K2PbO2 [P-1] / phonons at Γ and the response to a field (r2SCAN) / static permittivity, as AMSET was given it 7.6 / polar phonon's effective energy 33 meV
hexagonal LiMo2Te4F [P63/mmc] / r2SCAN+rVV10 / energy of formation -0.93 eV per atom
orthorhombic CsWO2F3 [Imma] / r²SCAN (remark: without LO-TO splitting) / top optical phonon 1016 cm⁻¹
CsCl-type TiFe / anisotropic Eliashberg theory in r2SCAN / superconducting temperature by anisotropic Eliashberg theory in r2SCAN 0.0 K
tetragonal RbBrCl [I4/mmm] / r²SCAN / electronic permittivity, as AMSET was given it 3.2 / holes' deformation potential 1.2 eV / mobility of holes at 300 K by AMSET along the second-best axis 1 cm²/(V s) / share of polar phonons in the pure crystal's scattering of holes at 300 K 98 % / conductivity with 10¹⁹ holes per cm³ at 300 K by AMSET 3 S/cm / mobility with 10¹⁹ holes per cm³ at 300 K by AMSET 2 cm²/(V s)
orthorhombic HCN [Imm2] / r2SCAN+D3 / volume 12.8 Å³ per atom
trigonal CaMgSbBr [P-3m1] / HSE06+D3 / net moment 0.00 μB per atom
tetragonal SrAl4 [I4/mmm] / r2SCAN, from the optical spectrum / plasma energy of the free electrons 4.39 eV
RbAg3Te2 [C2/m] / HSE / computed least direct gap 1.00 eV
orthorhombic Zr2BN [Cmcm] / r²SCAN / energy of formation -1.37 eV per atom
monoclinic RbIBr2 [C2/m] / r²SCAN / electronic permittivity 4.08
orthorhombic ThO(CO3) [Amm2] / HSE / computed band gap 6.12 eV